rev-vdW-DF2 gives an ordered monolayer of the amine C8H19N (R-NH2 → RNH2*, R = octyl) on clean β-Mo2N-structure W2N(001), tetragonal phase (5.46 × 10¹⁴ molecules/cm², 1 per cell) a count of tail torsion angles in the gauche state of 0 per cell, a mean count of surface attachment bonds of 1 per molecule and a bond distance between the adsorbate N and the surface W of 2.26 angstrom.